Simulation summary

[r2SCAN meta-GGA] ordered Lu₂Sn₁.₅Ge₀.₅O₇ in R3̄m: density ρ = 8.458 g/cm^3, average nearest-neighbor distance ⟨d_NN⟩ = 2.044 Å, a = 7.205 Å, unit-cell parameter c = 17.72 Å, mean interatomic distance between tin and its 6 nearest neighbouring atoms = 2.046 Å, mean interatomic distance between germanium and its 6 nearest neighbouring atoms = 1.904 Å
[HSE06 hybrid DFT] Be4ZnCd3S2Te6 in Fmm2: density ρ = 5.223 g/cm^3, average nearest-neighbor distance ⟨d_NN⟩ = 2.477 Å, a = 8.167 Å, lattice parameter b = 8.251 Å, unit-cell parameter c = 23.94 Å, mean interatomic distance between cadmium and its 4 nearest neighbouring atoms = 2.744 Å
[r2SCAN meta-GGA] FeZn₂Al₄Ga₂ in Amm2: density ρ = 5.414 g/cm^3, average nearest-neighbor distance ⟨d_NN⟩ = 2.525 Å, a = 3.049 Å, lattice parameter b = 12.32 Å, unit-cell parameter c = 7.086 Å, mean interatomic distance between aluminum and its 8 nearest neighbouring atoms = 2.671 Å
[r2SCAN meta-GGA] Zr₃GaSe in Cmcm: density ρ = 6.622 g/cm^3, average nearest-neighbor distance ⟨d_NN⟩ = 2.647 Å, a = 3.548 Å, lattice parameter b = 12.66 Å, unit-cell parameter c = 9.430 Å, mean interatomic distance between gallium and its 10 nearest neighbouring atoms = 3.022 Å
[r2SCAN meta-GGA] ordered Al₀.₂In₀.₈P₀.₆Sb₀.₄ in Imm2: density ρ = 4.910 g/cm^3, average nearest-neighbor distance ⟨d_NN⟩ = 2.545 Å, a = 4.278 Å, lattice parameter b = 21.66 Å, unit-cell parameter c = 6.006 Å, mean interatomic distance between indium and its 4 nearest neighbouring atoms = 2.685 Å
[r2SCAN meta-GGA] Ta₁₀W₈CoRu in I4/mmm: density ρ = 17.36 g/cm^3, average nearest-neighbor distance ⟨d_NN⟩ = 2.768 Å, a = 4.534 Å, unit-cell parameter c = 32.02 Å, mean interatomic distance between ruthenium and its 8 nearest neighbouring atoms = 2.742 Å, mean interatomic distance between cobalt and its 8 nearest neighbouring atoms = 2.742 Å
[r2SCAN meta-GGA] ordered PbSe₀.₃₇₅Te₀.₅S₀.₁₂₅ in Pm: density ρ = 7.860 g/cm^3, average nearest-neighbor distance ⟨d_NN⟩ = 3.027 Å, a = 8.938 Å, lattice parameter b = 6.372 Å, unit-cell parameter c = 10.07 Å, cell angle beta (conventional cell) = 116.2 degrees
[r2SCAN meta-GGA] Cd2ZnHg5S2Te6 in Cm: density ρ = 6.909 g/cm^3, average nearest-neighbor distance ⟨d_NN⟩ = 2.654 Å, a = 12.63 Å, lattice parameter b = 8.992 Å, unit-cell parameter c = 8.987 Å, cell angle beta (conventional cell) = 90.15 degrees